According to r²SCAN+rVV10, SrTe2 (P4/nmm) has a heat of formation of -1.22 eV per atom.
At the r²SCAN+rVV10 level, PbSb2Se2S2 (R-3m) shows a heat of formation of -0.38 eV per atom.
At the r²SCAN+rVV10 level, YAgS2 (P-3m1) shows a heat of formation of -1.53 eV per atom.
According to r²SCAN+rVV10, Pb2CO3F2 (Cm) has a heat of formation of -1.89 eV per atom.
At the r²SCAN+rVV10 level, LiAsF6·3H2O (P6_3mc) shows a heat of formation of -1.81 eV per atom.
According to DFT-r2SCAN, Pt2MgSc (Fm-3m) has a heat of formation of -1.13 eV per atom.
According to DFT-r2SCAN, Ga2CuSbTe2 (I-4m2) has a heat of formation of -0.30 eV per atom.
At the r²SCAN+rVV10 level, Cs2SnP2 (C2/c) shows a heat of formation of -0.53 eV per atom.
According to r²SCAN+rVV10, Ta4NaO6 (P4/mmm) has a heat of formation of -2.51 eV per atom.
At the DFT-r2SCAN level, CuSi2P3 (Imm2) shows a heat of formation of -0.27 eV per atom.
At the HSE06+D3 level, KGeF3 (P2_1/m) shows a heat of formation of -2.57 eV per atom.
At the DFT-r2SCAN level, CuCsSeO3 (P2_1/m) shows a heat of formation of -1.12 eV per atom.
According to rev-vdW-DF2, PdMgK2F6 (C2/m) has a heat of formation of -2.66 eV per atom.
At the r²SCAN+rVV10 level, Zr3S4 (Pm-3m) shows a heat of formation of -1.75 eV per atom.
According to DFT-r2SCAN, Y3H2S2 (R-3m) has a heat of formation of -1.66 eV per atom.
At the r²SCAN+rVV10 level, TiSb2O6 (R3) shows a heat of formation of -2.03 eV per atom.